Within r²SCAN+rVV10, orthorhombic rubidium sodium indium arsenide Rb2NaInAs2 (Ibam) is found to have an electron mass (along c) of 0.15 m_e, an electron mass (along a) of 0.16 m_e and an electron mass (along b) of 0.17 m_e.
monoclinic InCrO4F (C2/m) was studied in r2SCAN, where its electron mass (along b) equals 1.9 m_e, its electron mass (normal to the bc plane) equals 5.3 m_e and its electron mass (along c) equals 10 m_e.
Within r²SCAN+rVV10, orthorhombic rubidium phosphide Rb3P11 (Pbcn) is found to have an electron mass (along a) of 0.97 m_e, an electron mass (along c) of 1.4 m_e and an electron mass (along b) of 1.4 m_e.
tetragonal Ag2FeGeS4 (I-42m) was studied in r2SCAN, where its electron mass (in the ab plane) equals 3.9 m_e and its electron mass (along c) equals 4.0 m_e.